Calculated properties

At the DFT (r2SCAN) level, orthorhombic Rh3TaSc2 (Cmmm) shows a field gradient Vzz (Sc) of 1.56 ×10²¹ V/m², a field gradient's asymmetry (Sc) of 0.60, a quadrupole coupling size (Sc) of 8.31 MHz, a highest NQR line (Sc) of 1.71 MHz, a field gradient Vzz (Ta) of 5.86 ×10²¹ V/m² and a field gradient's asymmetry (Ta) of 0.24.
According to r2SCAN+rVV10, monoclinic BiKGeS4 (P21/c) has a field gradient Vzz (K) of 0.64 ×10²¹ V/m², a field gradient's asymmetry (K) of 0.45, a quadrupole coupling size (K) of 0.927 MHz, a highest NQR line (K) of 0.479 MHz, a field gradient Vzz (Bi) of 11.4 ×10²¹ V/m² and a field gradient's asymmetry (Bi) of 0.27.
According to DFT (r2SCAN), Sc2Cu3Al (P63/mmc) has a field gradient Vzz (Sc) of 0.23 ×10²¹ V/m², a field gradient's asymmetry (Sc) of 0.00, a quadrupole coupling size (Sc) of 1.24 MHz, a highest NQR line (Sc) of 0.266 MHz, a field gradient Vzz (Cu) of -1.31 ×10²¹ V/m² and a field gradient's asymmetry (Cu) of 0.87.
At the DFT (r2SCAN) level, orthorhombic ZnAu2Ca2 (Immm) shows a field gradient Vzz (Ca) of -1.11 ×10²¹ V/m², a field gradient's asymmetry (Ca) of 0.47, a quadrupole coupling size (Ca) of 1.09 MHz, a highest NQR line (Ca) of 0.228 MHz, a field gradient Vzz (Zn) of 6.67 ×10²¹ V/m² and a field gradient's asymmetry (Zn) of 0.09.